N2 adsorbed on Ru(0001) precovered with 1.9 (MeCp) per nm² (1.59 nm² cell) was studied in rev-vdW-DF2 (remark: this method missed its lab check on clean surfaces; the clean surface's cell may differ in width), where its change in adsorption energy relative to the clean surface (positive = weaker binding) equals -0.09 eV.
Within r2SCAN+rVV10//rev-vdW-DF2, adsorbed N2O on Me-amd-precovered (2.5 nm⁻²) Rh(111) (1.57 nm² cell, Me-amd: N,N'-dimethylacetamidinate) (remark: the same calculation in rev-vdW-DF2 missed its lab check on clean surfaces; the slab's lower magnetic state isn't used; the clean surface's cell may differ in width) is found to have a change in adsorption energy relative to the clean surface (positive = weaker binding) of -0.30 eV.
AlH(CH3) adsorbed on Al-terminated RuAl(100) precovered with 1.9 chd per nm² (1.61 nm² cell, chd: 1,3-cyclohexadiene) was studied in optB88-vdW//rev-vdW-DF2 (remark: the same calculation in rev-vdW-DF2 missed its lab check on clean surfaces; the clean surface's cell may differ in width), where its change in adsorption energy relative to the clean surface (positive = weaker binding) equals -0.13 eV.
BH2* on Mo(321) at an acac precoverage of 1.8 nm⁻² (1.67 nm² cell, acac: acetylacetonate) was studied in rev-vdW-DF2 (remark: this method missed its lab check on clean surfaces; the layer has a lower arrangement that the search missed; the clean surface's cell may differ in width), where its change in adsorption energy relative to the clean surface (positive = weaker binding) equals -0.04 eV.